Computed values

ωB97M-V//ωB97X-D3(BJ) run on gas-phase dissociation CNMe → NMe + C, parent molecule: methyl isocyanide (remark: not checked against measurements) finished: BDE at 0 K = 8.79 eV
r2SCAN ΔSCF on r2SCAN+rVV10 geometries run on bare Ir(111), Al atom (in C3H9AlN; bonded to N, and to 3 Ir of the surface) of reacted AlH3(NMe3) (split into C3H9AlN (on Ir) and 3 × H (on Ir)), coverage 0.98 per nm² (remark: not checked against measurements; other products may be lower) finished: core-level Al 2p3/2 binding-energy shift (relative to Al bonded to 3 H and N in gaseous AlH3(NMe3), after adding the adsorbate-free surface's work function) = 0.70 eV, initial-state part of the Al 2p3/2 shift (relative to Al bonded to 3 H and N in gaseous AlH3(NMe3), after adding the adsorbate-free surface's work function) = 3.66 eV, final-state (screening) part of the Al 2p3/2 shift (relative to Al bonded to 3 H and N in gaseous AlH3(NMe3), after adding the adsorbate-free surface's work function) = -2.96 eV
r2SCAN-D4//ωB97X-D3(BJ) run on the gas-phase ion-pair formation e⁻ + SiH2(vinyl) → SiH(vinyl)⁺ + H⁻ + e⁻ (remark: not checked against measurements) finished: thermodynamic threshold energy at 0 K = 10.40 eV
PBEsol + Kubo-Greenwood run on niobium silicide NbSi2 in P6_222, random substitution of niobium by silicon, 17% of Nb sites, equivalent to 5.8 per 100 total lattice sites, no thermal vibrations, isotropic average (remark: not checked against measurements; many defects may have changed form on relaxing) finished: ρ_res = 188 uOhm cm, ρ_res/c (c = defect concentration) = 32 μΩ cm per % of sites
r²SCAN run on SnO2:W (P42/mnm, 4.17% of the Sn sublattice, [W] = 1.1×10²¹ cm⁻³), neutral dopants on a regular lattice, r2SCAN cell of the dopant-free crystal (remark: not checked against measurements) finished: average linear lattice expansion if the cell were free to relax = 0.120 %, Δc/c upon cell relaxation = 0.319 %, linear strain transverse to c on releasing the cell constraint = 0.020 %, relative change in lattice parameter per unit dopant concentration = 1.04 Å^3, calculated band gap change due to dopant-induced lattice strain alone = -0.050 eV
r²SCAN run on Nb in Im-3m, C interstitial finished: Ω_rel (supercell size: 216 sites) = 8.4 Å^3, nearest defect atom–Nb distance = 2.07 Å, Bader charge on the C point-defect atom = -1.88 e
scalar-relativistic PBE0 run on neutral Si atom interacting with a neutral S atom in vacuum, lowest potential curve found, separated-atom asymptote set to zero (remark: not checked against measurements) finished: interaction energy at a separation of 0.125 Å = 11283.4 eV, interaction energy at a separation of 0.15 Å = 8263.1 eV, interaction energy at a separation of 0.2 Å = 4796.4 eV, interaction energy at a separation of 0.25 Å = 3014.0 eV, interaction energy at a separation of 0.3 Å = 2030.4 eV, interaction energy at a separation of 0.35 Å = 1456.0 eV
harmonic transition-state theory on r2SCAN+rVV10//rev-vdW-DF2 run on surface reaction TiCl3_ad → TiCl2_ad + Cl_ad on Si-precovered, Si-terminated C54-TiSi2(111) (13.2 Si_ad nm⁻²), periodic surface cell of 1.36 square nanometres (remark: the same calculation in rev-vdW-DF2 missed its lab check on clean surfaces' barriers; the surface itself rearranges; an adsorbed state may be short-lived; the search may have missed a lower arrangement of the layer) finished: lg(k_rev/s⁻¹) at 300 °C, site-normalised, unit coverages = 0.5
HSE06 on r2SCAN+rVV10 geometries run on polar o-HfO2 with 12.5% of the cations replaced by Sc and 3.12% of the O sites left vacant as compensation, zero stress, single Hf28Sc4O62 SQS, homogeneous polarization switching via Pbcm, O ions crossing the cation planes finished: calculated band gap (at the transition state) = 5.20 eV
transition-state theory on optB88-vdW//r2SCAN+rVV10 run on bare Ru(0001), reaction [C2H2O2]H* + RuO4 → [C2H2O2]ORuO2(OH)* at a full inhibitor layer of acetic acid (bound by AcOH → C2H3O2* + ½ H2; 7.6 per nm²), 1.57 nm² cell, gas at 10 Pa (remark: not checked against measurements; each molecule is taken to wait as the bound ion; from a constrained structure, not a true saddle; the adsorbed precursor is ionized, so this holds only at about one per cell; with estimated vibrations) finished: Arrhenius E_a of the reaction from the adsorbed state at 250 °C = 1.35 eV, log10 of the forward rate constant from the adsorbed state (s⁻¹) at 250 °C = -1.7, lg(r_f / s⁻¹) per site, reverse reaction excluded, T = 250 °C = -2.6
r2SCAN ΔSCF on r2SCAN+rVV10 geometries run on dehydrated amorphous SiO2 with strained, exposed Si sites and 1.4 free OH/nm², Si atom (in Cl5Si2; bonded to 2 Cl and Si, and to O of the surface) of reacted Si2Cl6 (split into Cl5Si2 (on O) and Cl (on Si)), surface coverage 0.69 nm⁻² (remark: its lab check passed, but had no case like this; one small patch, and a learned potential made the glass; the surface is metastable, as it has a lower form; other products may be lower) finished: Si 2p3/2 core ionization energy (relative to the vacuum level of the surface with no adsorbate, calibrated using one experimental peak) = 108.55 eV, XPS chemical shift of Si 2p3/2 from the substrate component = -0.26 eV, Si 2p3/2 core-level shift excluding final-state screening, relative to the same line of the substrate = 0.44 eV, Si 2p3/2 core-level shift from the substrate line (final-state part only) = -0.70 eV
LAK on r2SCAN geometries run on non-crystalline In–Ga–Zn oxide with [In]:[Ga]:[Zn] = 1:1:2, O atom (bonded to 1 In and 2 Ga; 2.51 Å from the defect) at an O vacancy (charge 0; the missing O was bonded to 1 Ga and 2 Zn; nearest metals Ga at 1.5 Å, Zn at 1.6 Å, Zn at 1.7 Å, Zn at 3.2 Å and Ga at 3.3 Å) (remark: such values missed their lab check; a learned potential made the glass) finished: oxygen-17 quadrupolar coupling C_Q = 4.48 MHz
r²SCAN run on antipolar orthorhombic (Pbca) Hf0.5Zr0.5O2 with La on 12.5% of the cation sites, Ti on 6.25% of the cation sites and compensating vacancies on 3.12% of the O sites, stress-free, one quasi-random Hf13Zr13La4Ti2O62 cell (remark: not checked against measurements) finished: energy relative to the polar o-phase (Pca2_1) = -14.7 meV per formula unit
PBEsol on r2SCAN+rVV10 geometries run on Sc in place of Al paired with O in place of N at the 180° domain wall on (10-10) in wurtzite AlN, the zigzag inversion boundary IDB*, charge +1, defect at (0.333, 0.667, 0) and (0.333, 0.667, 0.5) of the non-polar parent's cell, one defect per 93 Å² of wall, wall moving held flat (remark: not checked against measurements) finished: total barrier to moving the same area of domain wall with no defect present = 2.868 eV
r²SCAN run on Mo in Im-3m, substitutional Ti-Ti pair on Mo sites, 108-site supercell, pair separation 3.14 Å, lattice-site separation 3.15 Å, 4 common host neighbors (remark: this method missed its lab check on indium's pairs in Cu and Ag) finished: binding energy E_b (positive values indicate an attractive interaction) = -0.109 eV
r2SCAN+rVV10 run on N_O defect at the head-to-tail 90° (011) domain wall in Pca21 Hf0.5Zr0.5O2, a twin that exchanges b and c, by the operation (a,c,b), cations ordered in planes that alternate along a, charge -1, defect at (0.25, 0.75, 0.75) of the non-polar parent's cell, 3-fold O site, one defect per 75 Å² of wall (remark: not checked against measurements; the periodic cell distorts the wall's potential step; the wall slides freely from some places; uncorrected for its images' field, which can attract the wall) finished: defect binding energy at the domain wall, where positive values favor binding = 0.111 eV